Simulation summary

| Compound | Symmetry | Case | Theory | V/N [Å³/atom] |
|---|---|---|---|---|
| C6H9N3S2 | P21 | -2.4% biaxial strain in the (001) plane | r2SCAN+D3(BJ)-ATM | 11.2 |